Task: estimate the r²SCAN result for a (110)-oriented Pd4GeSb surface (space group Pnma).
Answer: work function 4.63 eV

Q: What does RPBE give for intermetallic Pd5Sn (space group Cmme) (remark: on (110))?
A: The double layer's capacitance in RPBE is 15.6 μF/cm² and the potential of zero charge in RPBE is 0.05 V.

Q: What does r²SCAN give for a (101)-oriented surface of lithium nickel tin oxide LiNiSnO4 (space group Imma) (remark: may be polar)?
A: The surface energy is 1.08 J/m2.

Q: What does r²SCAN give for intermetallic Mn2RuSn3 (space group Cmmm)?
A: The energy of formation is -0.15 eV/atom.